We ran SevenNet-0+D3(BJ) (machine-learned potential) on the (100) face of rutile germanium dioxide (11.1 Å thin film) and found that its E_surf is 1.17 J/m^2.
When the (010) face of ZnSiPAs (Cc) (3.9 Å thin film) is calculated with AM05, the electron affinity χ is 4.17 eV.
When an antimony substitutional on selenium in Hf₃S₄Se₂ (P-3m1) (1 out of 8) is calculated with PBE+D3(BJ), the cell parameter a is 3.632 Å, the unit-cell edge length c is 17.77 Å, the mean dopant-site bond length (CN = 3) is 2.934 Å and the relative change in volume per atom is 0.429 %.
We ran PBEsol on the (100) surface of GeSc2Te4 (I-4m2) (5.9 Å film) and found that its electron affinity χ is 4.37 eV.
When the (10-10) face of CdMn₃Te₄ (P-3m1) (3.7 Å thin film) is calculated with r2SCAN (remark: not the ground state), the total magnetic moment per atom is 1.61 μ_B/atom.
When CdHgSSe (P3m1) is calculated with PBE, the cell volume per atom is 28.3 Å3/atom.
When a neutral vacant oxygen site in LiAuO (Cmme) (24-atom supercell, elemental reference states) is calculated with MACE-MPA-0 (machine-learned potential), the formation enthalpy is 2.41 eV.
When the (010) surface of InGaAlP3 (Cm) (3.9 Å film) is calculated with r2SCAN, the E_surf is 0.69 J/m^2.
We ran PBEsol on a sheet of Mo4SeS3Te4 (remark: doubtful) and found that its electron affinity χ is 4.60 eV.
We ran PBEsol on RbKSe₃ (Cm) and found that its cell parameter a is 10.74 Å, its lattice constant b is 7.525 Å, its unit-cell edge length c is 7.570 Å, its volumetric mass density is 3.923 g/cc, its mean distance to the closest neighbouring atom is 2.784 Å and its ∠(a, c) of the conventional cell is 90.43 degrees.
We ran PBE on CdZnAs₄ (F222) and found that its theoretical gap between the highest occupied and lowest unoccupied levels is 0.180 eV.
We ran PBEsol on a (001) film of VNi₂ (thickness ≈ 8 Å, Ag substituted for the outermost Ni) and found that its work function Φ is 4.51 eV.